Computed values

Formula; Symmetry; System; Functional; Remark; Result
O4 V2 Zn1; I4_1/amd; Sn replacing vanadium, substitution level 1/8; r²SCAN; -; "spin polarization around the Fermi energy 49.48 %; total spin magnetic moment of the cell 3 Bohr magnetons; largest on-site spin moment 1.732 Bohr magnetons"
D019 Ni3In; -; Ca replacing In, substitution level 1/6; HSE; doubtful: the average over energy may be far from the value at the Fermi level itself, and can even change the other way; spin polarization around the Fermi energy -28.44 %
Co5 Fe1 Ni2; I4/mmm; (100) surface plane, 3.5 Å thin film; GGA-PBEsol; doubtful; spin polarization around the Fermi energy -71.42 %
Al7 Co2 Fe2; C2/m; (100) surface plane, 8.9 Å thin film; GGA-PBEsol; doubtful; spin polarization around the Fermi energy -2.39 %